Calculated properties

Task: estimate the derived from HSE06, and from the study of doping limits (r²SCAN, against HSE06's band edges) result for the gallium titanium oxide Ga4TiO8 in C2/m, monoclinic.
Answer: span between the two doping limits 1.86 eV

Task: estimate the derived from HSE06, and from the study of doping limits (r²SCAN+rVV10, against HSE06's band edges) result for Ba3ZnON2 in P4/mmm.
Answer: span between the two doping limits 0.33 eV

Task: estimate the derived from HSE06, and from the study of doping limits (r²SCAN, against HSE06's band edges) result for Al2GeTe in I-42d, tetragonal.
Answer: span between the two doping limits 1.15 eV

Task: estimate the derived from HSE06, and from the study of doping limits (r²SCAN+rVV10, against HSE06's band edges) result for ZrAuIn in F-43m.
Answer: span between the two doping limits 1.67 eV

Q: What does derived from HSE06, and from the study of doping limits (r²SCAN+rVV10, against HSE06's band edges) give for the magnesium mercury cadmium sulfide Mg2HgCdS4 in I-42m, tetragonal?
A: The span between the two doping limits is 2.25 eV.

Q: What does derived from HSE06, and from the study of doping limits (r²SCAN+rVV10, against HSE06's band edges) give for B3 aluminum arsenide?
A: The span between the two doping limits is 2.98 eV.

Task: estimate the derived from HSE06, and from the study of doping limits (r²SCAN, against HSE06's band edges) result for the magnesium molybdenum nitride MgMoN2 in P63/mmc, hexagonal.
Answer: span between the two doping limits 3.34 eV

Task: estimate the derived from HSE06, and from the study of doping limits (r²SCAN+rVV10, against HSE06's band edges) result for cadmium aluminum selenide in Fd-3m, cubic.
Answer: span between the two doping limits 1.37 eV